cubic SiN2 (Pa-3), at 600 K
functional: DFT (r2SCAN)
median MFP of heat-carrying phonons: 41 nm
thermal-conductivity-weighted median phonon group velocity: 8.1 km/s
median relaxation time τ of the heat carriers: 5.3 ps

tetragonal Zn3MnSe4 (I-42m), at 300 K
functional: DFT (r2SCAN)
median MFP of heat-carrying phonons: 180 nm
thermal-conductivity-weighted median phonon group velocity: 2.3 km/s
median relaxation time τ of the heat carriers: 64 ps

GdSI (Pmmn), at 300 K
functional: r2SCAN+rVV10
median MFP of heat-carrying phonons: 8.7 nm
thermal-conductivity-weighted median phonon group velocity: 1.5 km/s
median relaxation time τ of the heat carriers: 6.7 ps

orthorhombic Rb3TaS4 (Pnma), at 300 K
functional: r2SCAN+rVV10
median MFP of heat-carrying phonons: 3.3 nm
thermal-conductivity-weighted median phonon group velocity: 1.3 km/s
median relaxation time τ of the heat carriers: 2.7 ps

orthorhombic SrGeOS2 (P212121), at 300 K
functional: DFT (r2SCAN)
median MFP of heat-carrying phonons: 14 nm
thermal-conductivity-weighted median phonon group velocity: 2.1 km/s
median relaxation time τ of the heat carriers: 7.5 ps

orthorhombic HgO, at 300 K
functional: r2SCAN+rVV10
median MFP of heat-carrying phonons: 9.0 nm
thermal-conductivity-weighted median phonon group velocity: 2.0 km/s
median relaxation time τ of the heat carriers: 4.6 ps

monoclinic RbAu(IO3)4 (C2), at 300 K
functional: DFT (r2SCAN)
median MFP of heat-carrying phonons: 12 nm
thermal-conductivity-weighted median phonon group velocity: 1.6 km/s
median relaxation time τ of the heat carriers: 6.9 ps

triclinic ordered Hf0.75Ti0.25O2 (P-1), at 300 K
functional: DFT (r2SCAN)
median MFP of heat-carrying phonons: 23 nm
thermal-conductivity-weighted median phonon group velocity: 2.9 km/s
median relaxation time τ of the heat carriers: 7.1 ps

tetragonal MgGa2SiAs4 (I-42m), at 600 K
functional: DFT (r2SCAN)
median MFP of heat-carrying phonons: 110 nm
thermal-conductivity-weighted median phonon group velocity: 2.6 km/s
median relaxation time τ of the heat carriers: 41 ps

rhombohedral ordered Mg0.5Zn0.5Se0.5S0.5 (R3m), at 600 K
functional: DFT (r2SCAN)
median MFP of heat-carrying phonons: 38 nm
thermal-conductivity-weighted median phonon group velocity: 2.5 km/s
median relaxation time τ of the heat carriers: 16 ps

YCu2O4 (C2/c), at 300 K
functional: DFT (r2SCAN)
median MFP of heat-carrying phonons: 75 nm
thermal-conductivity-weighted median phonon group velocity: 3.4 km/s
median relaxation time τ of the heat carriers: 20 ps

monoclinic MgMnGa4Se8 (C2), at 300 K
functional: r2SCAN+rVV10
median MFP of heat-carrying phonons: 84 nm
thermal-conductivity-weighted median phonon group velocity: 2.1 km/s
median relaxation time τ of the heat carriers: 41 ps

rhombohedral TlHoTe2 (R-3m), at 300 K
functional: r2SCAN+rVV10
median MFP of heat-carrying phonons: 16 nm
thermal-conductivity-weighted median phonon group velocity: 1.4 km/s
median relaxation time τ of the heat carriers: 10 ps

trigonal AlSiO3 (P-31m), at 300 K
functional: DFT (r2SCAN)
median MFP of heat-carrying phonons: 140 nm
thermal-conductivity-weighted median phonon group velocity: 6.0 km/s
median relaxation time τ of the heat carriers: 24 ps

rhombohedral B6P (R-3m), at 300 K
functional: DFT (r2SCAN)
median MFP of heat-carrying phonons: 520 nm
thermal-conductivity-weighted median phonon group velocity: 8.0 km/s
median relaxation time τ of the heat carriers: 68 ps

monoclinic AuSbO4 (Cc), at 300 K
functional: DFT (r2SCAN)
median MFP of heat-carrying phonons: 51 nm
thermal-conductivity-weighted median phonon group velocity: 2.8 km/s
median relaxation time τ of the heat carriers: 18 ps

tetragonal ZnSnP2 (P-4m2), at 600 K
functional: DFT (r2SCAN)
median MFP of heat-carrying phonons: 190 nm
thermal-conductivity-weighted median phonon group velocity: 2.7 km/s
median relaxation time τ of the heat carriers: 67 ps

cubic Sr2Pt3O9 (I23), at 300 K
functional: DFT (r2SCAN)
median MFP of heat-carrying phonons: 54 nm
thermal-conductivity-weighted median phonon group velocity: 2.3 km/s
median relaxation time τ of the heat carriers: 21 ps

orthorhombic BaAu2GeSe4 (I222), at 300 K
functional: r2SCAN+rVV10
median MFP of heat-carrying phonons: 9.7 nm
thermal-conductivity-weighted median phonon group velocity: 1.1 km/s
median relaxation time τ of the heat carriers: 9.0 ps

triclinic LiBeBO3 (P-1), at 300 K
functional: DFT (r2SCAN)
median MFP of heat-carrying phonons: 62 nm
thermal-conductivity-weighted median phonon group velocity: 4.6 km/s
median relaxation time τ of the heat carriers: 11 ps

trigonal LaGeBO5 (P31), at 300 K
functional: DFT (r2SCAN)
median MFP of heat-carrying phonons: 31 nm
thermal-conductivity-weighted median phonon group velocity: 3.1 km/s
median relaxation time τ of the heat carriers: 9.0 ps

tetragonal InBi (P4/nmm), at 300 K
functional: r2SCAN+rVV10
median MFP of heat-carrying phonons: 15 nm
thermal-conductivity-weighted median phonon group velocity: 1.1 km/s
median relaxation time τ of the heat carriers: 13 ps

cubic AgAlCr4Se8 (F-43m), at 300 K
functional: DFT (r2SCAN)
median MFP of heat-carrying phonons: 150 nm
thermal-conductivity-weighted median phonon group velocity: 2.2 km/s
median relaxation time τ of the heat carriers: 55 ps

rhombohedral Ti8C5 (R-3m), at 300 K
functional: DFT (r2SCAN)
median MFP of heat-carrying phonons: 130 nm
thermal-conductivity-weighted median phonon group velocity: 4.6 km/s
median relaxation time τ of the heat carriers: 27 ps